Relaxed structures from a DFT study of these cases:
- an N vacancy with added H near the interface of Si3N4 on the polar faces of Al0.25Ga0.75N
- an N vacancy near the interface of Si3N4 on the polar faces of Al0.25Ga0.75N

They can include metastable forms and reference structures, such as a clean host or a free molecule. Learned potentials proposed many of the starting structures, and made any amorphous part.

A periodic cell (Al20Ga55H22N145Si50), relaxed in r2SCAN:
292
Lattice="11.4786 0 0 -0.4415 11.4701 0 -0.3003 -0.2072 23.7841" pbc="T T T"
H 7.284 10.292 0.018
N 10.192 1.181 0.474
N 0.036 6.614 0.54
N 9.17 4.391 0.678
N 6.984 1.958 0.777
N 3.824 2.697 0.831
N 0.745 3.504 0.836
N 6.083 5.009 0.767
N 2.117 8.88 0.847
N 10.556 9.661 0.824
N 4.298 11.059 0.773
N 1.628 0.395 0.945
N 3.091 5.79 0.944
N 8.297 7.352 0.917
N 5.237 8.025 0.908
N 7.466 10.401 1.005
Ga 8.736 2.477 1.236
Ga 10.133 7.838 1.335
Al 9.245 10.947 1.32
Ga 6.533 0.255 1.42
Ga 3.352 0.874 1.433
Al 0.399 1.661 1.353
Ga 5.682 3.167 1.39
Ga 10.947 4.856 1.4
Ga 7.829 5.553 1.444
Al 4.754 6.253 1.448
Ga 1.781 7.031 1.381
Al 0.83 10.168 1.42
Ga 2.572 4.08 1.455
Ga 6.98 8.612 1.543
Ga 3.895 9.311 1.496
N 8.784 2.488 3.243
N 9.222 10.909 3.241
N 0.351 1.735 3.269
N 5.652 3.294 3.346
N 10.959 4.83 3.312
N 10.091 7.82 3.294
N 0.847 10.053 3.332
N 6.522 0.177 3.369
N 3.482 0.93 3.38
N 2.567 4.037 3.402
N 7.815 5.523 3.366
N 4.811 6.311 3.369
N 1.72 7.092 3.379
N 3.888 9.297 3.423
N 6.939 8.588 3.45
Ga 1.674 0.423 3.92
Ga 10.091 1.216 3.94
Ga 6.99 1.988 3.921
Ga 9.197 4.26 3.941
Al 3.028 5.81 3.927
Ga 3.891 2.731 3.98
Ga 0.795 3.499 3.965
Al 6.072 5.032 3.961
Ga -0.051 6.594 4.009
Ga 8.323 7.319 3.98
Al 5.21 8.057 4.019
Al 2.127 8.835 4.003
Ga 10.536 9.617 3.951
Ga 7.448 10.404 3.979
Ga 4.336 11.121 4.032
N 6.078 5.012 5.839
N 1.681 0.433 5.894
N 10.092 1.197 5.891
N 6.979 1.927 5.89
N 3.878 2.725 5.92
N 0.764 3.525 5.92
N 9.251 4.267 5.885
N 2.978 5.828 5.853
N 8.319 7.324 5.913
N 5.19 8.107 5.902
N 2.156 8.831 5.905
N 10.521 9.605 5.912
N 7.417 10.416 5.936
N -0.059 6.551 5.967
N 4.361 11.105 5.983
Al 6.542 0.183 6.527
Ga 8.753 2.47 6.499
Ga 5.656 3.226 6.516
Ga 2.559 4.031 6.52
Al 10.972 4.785 6.523
Ga 7.854 5.514 6.467
Ga 4.76 6.296 6.512
Al 1.7 7.079 6.504
Ga 6.981 8.597 6.539
Al 3.888 9.342 6.527
Ga 3.444 0.939 6.558
Ga 0.377 1.718 6.557
Ga 10.059 7.839 6.604
Ga 0.82 10.119 6.56
Ga 9.206 10.889 6.551
N 6.536 0.182 8.429
N 8.753 2.461 8.438
N 10.986 4.786 8.42
N 7.785 5.445 8.368
N 1.698 7.087 8.397
N 3.919 9.307 8.419
N 3.417 0.977 8.519
N 0.416 1.688 8.529
N 5.608 3.233 8.469
N 2.603 3.992 8.482
N 4.81 6.293 8.471
N 6.954 8.571 8.495
N 0.836 10.172 8.535
N 9.215 10.893 8.504
N 10.004 7.869 8.582
Ga 9.191 4.27 8.995
Al 6.071 4.977 9.022
Ga -0.075 6.605 9.05
Al 5.216 8.064 9.034
Ga 10.087 1.217 9.107
Ga 6.974 1.971 9.077
Al 3.885 2.734 9.097
Ga 0.833 3.51 9.129
Ga 3.004 5.802 9.089
Ga 2.151 8.847 9.122
Ga 7.433 10.377 9.076
Ga 4.309 11.116 9.06
Al 1.717 0.445 9.171
Ga 8.198 7.186 9.212
Ga 10.549 9.675 9.217
N 9.199 4.316 10.915
N 6.081 4.952 10.911
N 5.233 8.08 10.923
N 10.074 1.319 11.046
N 7.04 1.974 11.049
N 3.899 2.767 10.997
N 2.961 5.848 11.037
N -0.034 6.699 10.978
N 7.448 10.427 11.035
N 4.275 11.049 11.004
N 1.732 0.507 11.098
N 0.813 3.523 11.127
N 2.204 8.817 11.092
N 10.679 9.898 11.241
Ga 7.84 5.712 11.366
H 8.751 8.316 11.364
Ga 10.954 4.897 11.509
Ga 4.796 6.251 11.545
Ga 6.476 0.17 11.581
Al 0.358 1.731 11.647
Al 8.781 2.595 11.554
Ga 5.669 3.219 11.625
Ga 7.003 8.622 11.561
Al 3.953 9.27 11.611
Ga 3.511 0.991 11.704
Al 1.689 7.083 11.687
Ga 10.296 8.094 11.74
Ga 2.602 4.062 11.779
Ga 9.151 11.059 11.764
Ga 1.035 10.193 11.885
H 0.231 1.519 13.223
H 3.815 1.144 13.296
N 8.147 5.839 13.328
N 6.103 -0.015 13.411
N 8.936 2.962 13.358
N 10.822 5.215 13.435
N 5.028 6.098 13.446
N 7.005 8.279 13.424
N 1.428 7.159 13.559
N 10.071 7.865 13.581
N 4.084 8.693 13.555
N 5.576 3.137 13.714
N 2.955 4.275 13.655
N 9.028 0.011 13.793
H -0.001 4.532 13.848
N 1.614 9.853 13.825
H 6.551 3.378 13.93
Si 9.154 4.599 13.853
H 4.301 9.625 13.949
Si 8.441 7.435 13.974
Si 5.507 7.606 14.03
Si -0.165 6.829 14.149
Si 4.562 4.647 14.205
H 0.441 2.658 14.283
Si 2.412 8.357 14.32
H 9.331 10.995 14.347
Si 5.579 1.328 14.417
Si 8.827 1.742 14.544
Si 6.965 11.192 14.48
N 0.547 3.396 14.993
N 7.249 1.391 15.121
Si 2.173 3.893 15.117
Si 0.901 10.612 15.11
N 1.521 0.815 15.374
N 9.191 4.365 15.534
N 10.671 10.656 15.524
N 3.373 2.732 15.703
N 5.699 7.654 15.741
N 8.469 7.833 15.7
N 4.656 0.451 15.76
N 10.081 1.853 15.753
N 6.603 10.173 15.779
N 4.715 4.829 15.938
N -0.364 6.773 15.887
Si 10.592 3.481 15.992
N 2.816 8.044 16.007
Si -0.112 0.821 16.128
Si 3.023 1.173 16.14
H 9.025 5.147 16.153
N 1.953 5.241 16.253
Si 7.047 8.581 16.288
Si 9.813 7.574 16.745
Si 4.382 7.924 16.744
N 1.285 10.022 16.749
Si 4.544 3.337 16.833
Si 5.274 10.858 16.769
H 6.423 2.051 16.913
Si 0.503 5.732 17.018
Si 3.452 5.386 17.051
Si -0.37 10.202 17.145
Si 2.512 9.161 17.448
N 4.253 9.57 17.383
N 11.046 4.202 17.451
N 5.701 2.355 17.574
H 6.809 6.041 17.686
N 2.599 1.344 17.788
N 10.302 8.912 17.784
N -0.155 0.32 17.852
N 9.397 6.431 17.94
N 4.066 6.694 17.947
N 6.857 0.113 18.026
N 7.088 8.758 18.002
N 3.502 3.996 18.052
H 2.039 0.609 18.192
H 8.741 2.123 18.49
N 0.606 6.731 18.451
Si 7.926 5.985 18.642
Si 7.374 10.351 18.731
Si 2.673 2.726 18.79
Si 10.05 3.874 18.899
Si 5.92 1.269 19.005
N 9.629 2.194 18.98
N 8.347 4.42 19.188
Si 10.564 6.499 19.226
N 2.109 8.838 19.184
Si 10.356 0.677 19.274
N 8.979 10.66 19.357
Si 10.112 9.285 19.49
Si 6.502 8.117 19.568
Si 4.275 6.27 19.673
N 4.979 -0.069 19.806
N 1.293 3.018 19.814
Si 1.606 7.258 19.797
N 10.922 4.96 19.927
N 3.804 2.297 19.985
N 5.423 4.896 20.02
N 2.567 5.851 20.128
N 7.498 6.853 20.098
N 4.894 7.916 20.122
N 6.396 2.47 20.227
N 9.9 7.761 20.17
N 6.639 9.746 20.168
Si 7.106 4.039 20.291
N 2.141 0.309 20.36
N -0.027 9.879 20.444
Si 1.718 10.054 20.429
Si 1.118 4.641 20.466
Si 3.773 0.733 20.648
Si 4.891 3.362 20.612
Si 4.781 9.729 20.653
Si 1.124 1.586 20.902
N 10.984 0.926 20.992
H -0.388 10.691 20.961
Si 8.694 7.364 21.321
N 0.704 7.358 21.419
H 0.162 8.221 21.376
N 3.137 9.867 21.524
Si 7.258 10.084 21.769
N 8.363 0.272 22.01
N 7.345 4.312 22.032
N 0.769 4.816 22.18
N 9.545 6.018 22.214
N 8.204 8.737 22.174
H 7.56 0.817 22.347
N 4.068 0.929 22.329
N 4.505 3.636 22.269
N 5.529 10.137 22.258
Si 9.803 1.243 22.372
N 1.663 2.284 22.391
N 10.103 3.022 22.378
H 5.469 6.13 22.396
Si -0.165 6.23 22.503
Si 8.954 4.393 22.688
Si 5.761 4.739 22.797
Si 4.046 10.813 22.808
Si 3.418 2.399 22.895
Si 0.365 3.336 22.895
H 1.888 8.652 23.609
H 10.204 9.432 23.583
H 7.941 7.303 23.69
H 4.966 7.878 23.671

A periodic cell (Al20Ga55H22N145Si50, charge -1, net moment 1 μB), relaxed in r2SCAN:
292
Lattice="11.4786 0 0 -0.4415 11.4701 0 -0.3003 -0.2072 23.7841" pbc="T T T"
H 7.298 10.304 0.013
N 10.206 1.197 0.469
N 0.052 6.629 0.532
N 9.18 4.406 0.673
N 7 1.973 0.778
N 3.841 2.712 0.832
N 0.759 3.52 0.831
N 6.101 5.022 0.766
N 2.143 8.895 0.832
N 10.575 9.678 0.814
N 4.315 11.074 0.774
N 1.648 0.413 0.93
N 3.118 5.802 0.932
N 8.316 7.367 0.913
N 5.259 8.037 0.907
N 7.482 10.416 0.999
Ga 8.75 2.495 1.246
Al 0.417 1.675 1.348
Ga 10.152 7.854 1.331
Al 9.261 10.964 1.314
Ga 6.551 0.269 1.425
Ga 3.37 0.889 1.436
Ga 5.7 3.183 1.4
Ga 10.958 4.868 1.396
Ga 7.846 5.569 1.447
Ga 1.806 7.044 1.367
Al 0.856 10.185 1.405
Ga 2.59 4.097 1.454
Al 4.777 6.265 1.454
Ga 7.001 8.627 1.545
Ga 3.919 9.324 1.498
N 8.804 2.512 3.249
N 9.239 10.932 3.228
N 0.373 1.748 3.261
N 10.976 4.838 3.303
N 10.12 7.837 3.285
N 0.883 10.071 3.311
N 6.548 0.194 3.371
N 3.508 0.948 3.377
N 5.679 3.316 3.355
N 2.59 4.053 3.397
N 7.84 5.542 3.365
N 4.844 6.324 3.373
N 1.757 7.107 3.359
N 6.968 8.604 3.448
N 3.921 9.31 3.422
Ga 1.7 0.44 3.92
Ga 10.112 1.236 3.942
Ga 7.013 2.003 3.936
Al 3.062 5.824 3.929
Ga 10.566 9.648 3.923
Ga 3.917 2.749 3.988
Ga 0.818 3.512 3.964
Ga 9.214 4.284 3.961
Al 6.108 5.052 3.986
Ga -0.012 6.601 3.984
Ga 8.35 7.335 3.986
Al 5.245 8.072 4.034
Al 2.158 8.85 3.994
Ga 7.471 10.417 3.99
Ga 4.362 11.137 4.037
N 3.024 5.837 5.846
N 1.711 0.456 5.884
N 10.111 1.221 5.89
N 7.005 1.941 5.899
N 3.911 2.744 5.923
N 0.792 3.536 5.914
N 9.267 4.296 5.905
N 6.133 5.037 5.867
N 0.001 6.543 5.921
N 8.367 7.347 5.911
N 5.236 8.122 5.915
N 2.192 8.845 5.89
N 10.56 9.655 5.861
N 7.44 10.426 5.942
N 4.388 11.121 5.982
Al 6.568 0.195 6.542
Ga 8.776 2.494 6.519
Ga 5.689 3.25 6.536
Ga 2.586 4.046 6.526
Al 11 4.796 6.522
Ga 7.898 5.567 6.55
Ga 4.799 6.312 6.535
Al 1.746 7.088 6.491
Ga 10.146 7.868 6.518
Al 3.924 9.354 6.533
Ga 0.854 10.138 6.548
Ga 9.232 10.906 6.549
Ga 3.471 0.956 6.563
Ga 0.4 1.731 6.56
Ga 7.033 8.603 6.589
N 6.553 0.195 8.438
N 11.004 4.784 8.412
N 1.768 7.09 8.371
N 10.209 7.93 8.412
N 3.958 9.318 8.415
N 3.437 0.993 8.518
N 0.429 1.696 8.526
N 8.766 2.489 8.455
N 5.637 3.263 8.482
N 2.622 4.001 8.482
N 7.845 5.559 8.478
N 4.848 6.306 8.487
N 7.029 8.564 8.549
N 0.886 10.199 8.511
N 9.232 10.908 8.494
Ga 9.205 4.307 9.033
Ga -0.001 6.604 9.021
Ga 10.097 1.227 9.114
Ga 6.988 1.983 9.095
Al 3.902 2.746 9.102
Ga 0.847 3.516 9.134
Al 6.116 5.013 9.062
Ga 3.041 5.81 9.098
Al 5.26 8.076 9.066
Ga 2.179 8.853 9.111
Ga 7.452 10.384 9.107
Ga 4.322 11.124 9.07
Al 1.732 0.454 9.172
Ga 10.597 9.692 9.182
Ga 8.51 7.35 9.313
N 6.017 4.895 10.943
N 0.004 6.639 10.934
N 5.145 8.106 10.937
N 3.853 2.732 10.999
N 9.181 4.275 10.953
N 2.957 5.839 11.041
N 4.242 11.053 11.011
N 1.677 0.459 11.095
N 10.063 1.29 11.056
N 7.019 1.974 11.068
N 0.8 3.497 11.129
H 7.281 7.003 11.095
N 2.161 8.815 11.079
N 7.408 10.458 11.056
N 10.586 9.789 11.197
Ga 9.941 7.912 11.427
Ga 10.947 4.889 11.498
Ga 7.761 5.522 11.543
Ga 6.441 0.174 11.594
Al 0.342 1.709 11.65
Al 8.772 2.553 11.582
Ga 5.61 3.172 11.634
Ga 4.778 6.271 11.552
Ga 6.974 8.622 11.581
Al 3.894 9.277 11.617
Ga 3.449 0.957 11.715
Al 1.658 7.076 11.666
Ga 9.136 11.005 11.736
Ga 2.584 4.06 11.771
Ga 0.92 10.115 11.861
H 0.222 1.526 13.232
H 3.726 1.122 13.298
N 6.067 0.001 13.427
N 8.916 2.944 13.387
N 10.771 5.211 13.429
N 8.056 5.782 13.446
N 9.952 7.823 13.399
N 4.999 6.109 13.456
N 1.376 7.158 13.541
N 6.945 8.319 13.483
N 4.029 8.694 13.573
N 5.548 3.128 13.732
N 2.939 4.273 13.652
N 8.998 0.005 13.811
H -0.032 4.555 13.849
N 1.56 9.838 13.823
H 6.527 3.373 13.927
Si 9.128 4.577 13.901
Si 8.374 7.434 13.958
Si 5.462 7.622 14.044
H 4.235 9.627 13.968
Si -0.252 6.865 14.054
Si 4.541 4.655 14.204
H 0.42 2.665 14.273
Si 2.357 8.345 14.317
Si 5.574 1.337 14.444
H 9.297 10.975 14.354
Si 6.935 11.181 14.481
Si 8.81 1.721 14.565
N 0.531 3.397 14.991
N 7.231 1.383 15.147
Si 2.154 3.9 15.109
Si 0.879 10.613 15.108
N 1.504 0.816 15.38
N 10.652 10.658 15.533
N 9.181 4.344 15.576
N 3.346 2.74 15.712
N 8.453 7.863 15.686
N 4.634 0.462 15.777
N 10.069 1.849 15.771
N -0.404 6.813 15.831
N 5.667 7.65 15.761
N 6.567 10.179 15.791
N 4.693 4.835 15.942
Si 10.591 3.473 16.004
N 2.783 8.049 16.015
Si -0.123 0.821 16.131
Si 3.003 1.179 16.145
H 9.034 5.144 16.176
N 1.935 5.256 16.238
Si 7.02 8.587 16.276
Si 9.789 7.595 16.723
Si 4.522 3.346 16.834
Si 4.351 7.93 16.75
N 1.269 10.037 16.755
Si 5.25 10.864 16.775
H 6.403 2.063 16.913
Si 3.426 5.394 17.047
Si 0.48 5.772 16.972
Si -0.383 10.209 17.149
N 11.05 4.223 17.448
Si 2.49 9.17 17.447
N 4.228 9.577 17.392
N 5.683 2.368 17.577
H 6.795 6.05 17.685
N 2.582 1.351 17.797
N 10.282 8.923 17.784
N -0.162 0.325 17.86
N 9.385 6.445 17.924
N 6.845 0.123 18.029
N 4.037 6.699 17.951
N 7.077 8.766 17.997
N 3.479 4.007 18.054
H 2.018 0.617 18.198
N 0.593 6.755 18.422
H 8.747 2.141 18.48
Si 7.918 5.997 18.634
Si 7.363 10.359 18.725
Si 2.657 2.735 18.792
Si 10.052 3.892 18.89
Si 5.913 1.28 19.002
N 9.631 2.212 18.981
N 8.343 4.433 19.183
Si 10.557 6.517 19.204
N 2.096 8.85 19.188
Si 10.35 0.69 19.275
N 8.967 10.674 19.36
Si 10.1 9.298 19.487
Si 6.493 8.125 19.561
Si 4.261 6.279 19.668
N 4.971 -0.055 19.808
N 1.277 3.027 19.816
Si 1.591 7.268 19.78
N 10.918 4.984 19.918
N 3.788 2.313 19.992
N 5.414 4.908 20.016
N 2.549 5.86 20.121
N 7.492 6.863 20.093
N 4.886 7.924 20.12
N 6.389 2.483 20.223
N 9.894 7.771 20.161
N 6.631 9.754 20.165
Si 7.103 4.051 20.286
N 2.134 0.318 20.368
N -0.038 9.89 20.446
Si 1.709 10.062 20.433
Si 1.11 4.655 20.459
Si 4.885 3.375 20.609
Si 3.767 0.746 20.651
Si 4.776 9.739 20.651
Si 1.119 1.598 20.905
N 10.98 0.936 20.995
H -0.398 10.704 20.961
Si 8.69 7.373 21.314
N 0.698 7.37 21.407
H 0.154 8.233 21.366
N 3.134 9.877 21.527
Si 7.256 10.094 21.763
N 8.363 0.283 22.015
N 7.348 4.321 22.027
N 0.767 4.829 22.174
N 9.544 6.031 22.211
N 8.204 8.748 22.166
N 4.07 0.94 22.33
N 4.51 3.648 22.269
N 5.528 10.147 22.254
H 7.563 0.821 22.37
Si 9.805 1.255 22.374
N 1.668 2.298 22.39
N 10.108 3.036 22.375
H 5.475 6.138 22.395
Si -0.164 6.244 22.496
Si 8.958 4.404 22.684
Si 5.768 4.748 22.798
Si 4.05 10.826 22.809
Si 3.425 2.412 22.896
Si 0.371 3.351 22.894
H 1.924 8.669 23.595
H 10.222 9.45 23.574
H 7.957 7.316 23.686
H 4.988 7.887 23.67

A periodic cell (Al20Ga55H22N145Si50, charge -2), relaxed in r2SCAN:
292
Lattice="11.4786 0 0 -0.4415 11.4701 0 -0.3003 -0.2072 23.7841" pbc="T T T"
H 7.304 10.29 0.008
N 10.202 1.187 0.465
N 0.045 6.623 0.53
N 9.174 4.398 0.669
N 6.994 1.96 0.762
N 3.832 2.703 0.828
N 0.753 3.512 0.827
N 6.094 5.014 0.762
N 2.136 8.886 0.83
N 10.571 9.669 0.811
N 4.308 11.067 0.772
N 1.642 0.403 0.922
N 3.11 5.794 0.917
N 8.31 7.359 0.908
N 5.252 8.031 0.899
N 7.479 10.406 0.995
Ga 8.743 2.483 1.24
Al 0.413 1.665 1.346
Ga 10.146 7.846 1.332
Al 9.257 10.953 1.316
Ga 6.547 0.258 1.423
Ga 3.362 0.88 1.436
Ga 5.694 3.169 1.391
Ga 10.954 4.861 1.391
Ga 7.84 5.561 1.443
Al 4.767 6.259 1.447
Ga 1.8 7.036 1.368
Al 0.85 10.176 1.408
Ga 2.585 4.091 1.453
Ga 6.995 8.618 1.543
Ga 3.912 9.316 1.499
N 8.8 2.49 3.234
N 9.235 10.915 3.227
N 0.37 1.736 3.257
N 5.672 3.297 3.339
N 10.977 4.829 3.293
N 10.115 7.824 3.28
N 0.878 10.059 3.311
N 6.544 0.178 3.365
N 3.501 0.935 3.374
N 2.587 4.044 3.392
N 7.834 5.526 3.355
N 4.833 6.317 3.36
N 1.751 7.096 3.356
N 6.962 8.591 3.441
N 3.916 9.299 3.419
Ga 1.695 0.426 3.929
Ga 10.11 1.219 3.942
Ga 7.008 1.988 3.934
Ga 9.216 4.263 3.942
Al 3.055 5.815 3.935
Ga 10.562 9.631 3.934
Ga 3.912 2.737 3.987
Ga 0.816 3.5 3.965
Al 6.093 5.036 3.966
Ga -0.018 6.59 3.989
Ga 8.344 7.322 3.985
Al 5.241 8.06 4.035
Al 2.153 8.838 3.999
Ga 7.467 10.4 3.998
Ga 4.357 11.125 4.04
N 6.104 5.015 5.832
N 3.016 5.828 5.845
N 1.707 0.439 5.886
N 10.112 1.197 5.883
N 7.001 1.923 5.889
N 3.904 2.728 5.917
N 0.794 3.52 5.909
N 9.28 4.262 5.87
N -0.005 6.532 5.92
N 8.36 7.32 5.901
N 5.235 8.11 5.912
N 2.189 8.832 5.892
N 10.555 9.63 5.868
N 7.437 10.402 5.946
N 4.384 11.107 5.98
Al 6.566 0.176 6.547
Ga 8.776 2.472 6.512
Ga 5.684 3.234 6.533
Ga 2.586 4.035 6.532
Al 11 4.782 6.518
Ga 7.887 5.515 6.495
Ga 4.795 6.301 6.537
Al 1.738 7.077 6.503
Ga 10.128 7.843 6.544
Al 3.924 9.339 6.541
Ga 3.467 0.943 6.57
Ga 0.396 1.717 6.565
Ga 7.035 8.571 6.614
Ga 0.847 10.12 6.563
Ga 9.229 10.885 6.56
N 6.552 0.176 8.437
N 8.771 2.447 8.438
N 11.011 4.775 8.4
N 7.822 5.434 8.372
N 1.762 7.085 8.38
N 10.177 7.902 8.437
N 3.959 9.31 8.418
N 3.432 0.984 8.52
N 0.43 1.686 8.526
N 5.625 3.235 8.473
N 2.624 3.997 8.482
N 4.848 6.3 8.481
N 0.878 10.186 8.521
N 9.233 10.886 8.498
N 7.039 8.528 8.566
Ga 9.21 4.269 9.009
Al 6.116 4.99 9.038
Ga -0.015 6.601 9.048
Ga 10.099 1.205 9.12
Ga 6.99 1.968 9.092
Al 3.9 2.738 9.107
Ga 0.847 3.513 9.137
Ga 3.046 5.81 9.109
Al 5.27 8.071 9.096
Ga 2.182 8.845 9.126
Ga 7.452 10.353 9.119
Ga 4.322 11.115 9.076
Al 1.729 0.444 9.18
Ga 10.584 9.66 9.201
Ga 8.49 7.194 9.361
N 9.234 4.224 10.922
N 6.061 4.933 10.918
N 3.877 2.755 11.003
N 2.977 5.857 11.049
N -0.004 6.665 10.951
N 5.144 8.138 10.952
N 4.237 11.071 11.016
N 1.694 0.481 11.105
N 10.077 1.293 11.059
N 7.023 1.991 11.062
N 0.822 3.507 11.128
H 7.194 7.134 11.127
N 2.164 8.829 11.092
N 7.402 10.51 11.054
N 10.607 9.825 11.207
Ga 7.877 5.636 11.369
Ga 10.957 4.906 11.482
Ga 4.824 6.302 11.546
Ga 9.853 7.997 11.503
Ga 6.436 0.197 11.591
Al 8.781 2.554 11.576
Ga 5.645 3.224 11.62
Ga 7.094 8.665 11.638
Al 3.903 9.289 11.626
Ga 3.465 0.985 11.712
Al 0.35 1.726 11.65
Al 1.658 7.087 11.672
Ga 9.139 11.015 11.729
Ga 2.6 4.08 11.768
Ga 0.93 10.132 11.865
H 0.227 1.553 13.234
H 3.774 1.161 13.309
N 8.093 5.845 13.344
N 6.056 0.004 13.425
N 8.901 2.965 13.381
N 10.777 5.231 13.419
N 5.012 6.13 13.462
N 9.992 7.881 13.474
N 1.391 7.165 13.556
N 6.937 8.387 13.561
N 4.025 8.712 13.592
N 5.551 3.152 13.73
N 2.944 4.289 13.657
N 8.983 0.026 13.816
H -0.032 4.572 13.835
N 1.562 9.854 13.837
H 6.53 3.388 13.931
Si 9.116 4.617 13.85
Si 8.385 7.473 13.945
H 4.233 9.647 13.979
Si -0.239 6.879 14.066
Si 5.463 7.647 14.056
Si 4.548 4.676 14.2
H 0.412 2.686 14.264
Si 2.359 8.361 14.324
Si 5.55 1.346 14.424
H 9.284 10.997 14.352
Si 6.922 11.185 14.481
Si 8.787 1.74 14.557
N 0.525 3.411 14.99
N 7.209 1.395 15.144
Si 2.151 3.911 15.106
Si 0.866 10.627 15.112
N 1.49 0.83 15.384
N 9.166 4.386 15.537
N 10.639 10.676 15.537
N 3.338 2.747 15.714
N 8.446 7.853 15.7
N 4.62 0.466 15.778
N 10.049 1.872 15.768
N -0.397 6.812 15.848
N 5.65 7.654 15.78
N 6.557 10.194 15.805
N 4.69 4.841 15.946
Si 10.567 3.501 15.979
N 2.771 8.06 16.032
Si -0.141 0.842 16.128
Si 2.993 1.185 16.144
H 9.024 5.186 16.137
N 1.932 5.257 16.25
Si 7.012 8.591 16.265
Si 9.788 7.596 16.724
Si 4.518 3.35 16.829
Si 4.34 7.941 16.764
N 1.256 10.055 16.764
Si 5.238 10.872 16.776
H 6.388 2.057 16.904
Si 0.475 5.772 16.978
Si 3.425 5.397 17.051
Si -0.398 10.225 17.149
N 11.025 4.228 17.438
Si 2.477 9.181 17.447
N 4.216 9.589 17.406
N 5.678 2.37 17.576
H 6.787 6.059 17.683
N 2.576 1.353 17.799
N 10.281 8.93 17.787
N -0.179 0.341 17.861
N 9.38 6.452 17.932
N 6.842 0.131 18.035
N 4.027 6.703 17.961
N 7.069 8.771 17.997
N 3.48 4.009 18.059
H 2.004 0.623 18.193
N 0.588 6.75 18.434
H 8.74 2.14 18.464
Si 7.911 6.005 18.63
Si 7.356 10.361 18.722
Si 2.652 2.739 18.79
Si 10.036 3.895 18.881
Si 5.91 1.284 19
N 9.61 2.215 18.988
N 8.329 4.438 19.178
Si 10.549 6.517 19.209
N 2.085 8.851 19.192
Si 10.335 0.695 19.274
N 8.959 10.676 19.364
Si 10.095 9.301 19.488
Si 6.486 8.13 19.556
Si 4.252 6.282 19.671
N 4.965 -0.05 19.81
N 1.268 3.029 19.811
Si 1.585 7.269 19.784
N 10.905 4.979 19.917
N 3.773 2.317 20
N 5.406 4.911 20.021
N 2.542 5.86 20.13
N 7.484 6.867 20.093
N 4.88 7.927 20.124
N 6.377 2.488 20.222
N 9.889 7.774 20.166
N 6.623 9.757 20.164
Si 7.091 4.056 20.282
N 2.126 0.317 20.367
Si 1.701 10.062 20.435
Si 1.098 4.655 20.456
N -0.046 9.891 20.454
Si 3.758 0.748 20.65
Si 4.875 3.378 20.609
Si 4.769 9.742 20.648
Si 1.111 1.599 20.899
N 10.971 0.938 20.993
H -0.406 10.708 20.963
Si 8.682 7.375 21.312
N 0.691 7.37 21.413
H 0.146 8.232 21.372
N 3.126 9.877 21.527
Si 7.247 10.096 21.761
N 8.355 0.284 22.014
N 7.341 4.322 22.024
N 0.756 4.826 22.171
N 9.536 6.03 22.21
N 8.194 8.749 22.166
N 4.061 0.937 22.329
N 4.502 3.646 22.27
N 5.52 10.148 22.253
H 7.559 0.818 22.384
Si 9.799 1.252 22.373
N 1.66 2.297 22.384
N 10.101 3.032 22.373
H 5.468 6.136 22.396
Si -0.173 6.242 22.497
Si 8.951 4.402 22.681
Si 5.761 4.745 22.797
Si 4.041 10.823 22.808
Si 3.415 2.409 22.894
Si 0.363 3.347 22.891
H 1.916 8.661 23.594
H 10.219 9.442 23.572
H 7.952 7.308 23.682
H 4.981 7.885 23.663
